Calculated properties

formula, system, functional, remark, result
F-terminated monoclinic HfO2(001) (7.6 bridging F/nm²), "surface O atom (bonded to 2 Hf, and to Zr of the adsorbate; 0.2 Å below the adsorbate-free surface's top heavy atom) beside intact adsorbed ZrCl4, coverage = 0.95/nm2", PBEsol ΔSCF on r2SCAN+rVV10 geometries, "its lab check passed, but had no case like this; one of several forms of this termination; the surface is metastable, as it has a lower form", "O 1s BE (vs. E_vac of the adsorbate-free surface, one-point calibration to experiment) 536.56 eV; E_B(O 1s) − E_B(substrate O 1s) 0.04 eV"
clean AlN(10-10), "etch step CCl4(g) → CCl3 (on 2 Al) + Cl (on 1 Al), where the CCl3 is held only through its Cl, with no bond from its C to the surface (CCl4 breaking its C-Cl bond), lateral cell size: 0.93 nm²", r2SCAN+rVV10, a far lower form of the product probably exists, "Δμ_z per cell (surface with adsorbed products − initial surface, z pointing out of the surface) 0.18 e Å"